DFT results

formula & symmetry & system & theory & remark & result \\
\hline
Pb₂F₂ClBr & P4mm, tetragonal & under uniaxial strain of +1.5% in the [100] direction & HSE & - & calculated bandgap 4.06 eV \\
Eu₃Co₆Al₂ & Im3̄m, cubic & - & PBE+U & - & net spin moment 1.40 μB/atom \\
TaVS₂Se₂ & P3m1, trigonal & at the lattice parameters of TaMoS₂Se₂ & vdW-DF2 & - & calculated bandgap 0.00 eV \\
MgZn₅O₆ & C222, orthorhombic & under uniaxial strain of -3% in the [001] direction & r2SCAN+rVV10 & - & calculated bandgap 1.45 eV \\
CdHgZn2S4 & P3m1 & at 6 GPa & GGA-PBE & - & electron band mass 0.12 m_0 \\
Sr₂TiVO₆ & P4/mmm, tetragonal & (100) in-plane biaxial strain of +1.6% & MACE-MPA-0 (machine-learned potential) & - & total energy per atom referenced to zero strain 6.177 meV atom⁻¹; mean biaxial stress (tension positive) 4.976 GPa \\
LiZn & P4/mmm, tetragonal & - & GGA-PBE & - & DOS within ~0.2 eV of EF 0.317 states/eV per atom; mean Fermi velocity ⟨vF⟩ 10.66 10⁵ m/s \\
scheelite strontium tungstate & - & - & GGA-PBEsol & - & electron band mass 2.92 m_0 \\
Li3Br2I & I4/mmm & - & MACE-MPA-0 (machine-learned potential) & - & bulk modulus 21 GPa \\
Ba2SnTiO6 & P4/mmm & -1.6% biaxial strain in the (001) plane & rigid-ion Morse (force field) & - & volume 13.2 A^3/atom \\
TiTaMo₄ & P2/m, monoclinic & (001) in-plane biaxial strain of +1.5% & PET-OMAD-S (machine-learned potential) & - & volume 15.9 A^3/atom \\
W₂Se₃Te & P3̄m1, trigonal & - & vdW-DF-C09 & doubtful: it includes the strain energy of another functional's geometry & ΔE relative to the P3m1 ordered structure (6% unlike pairs) 1.314 meV atom⁻¹ \\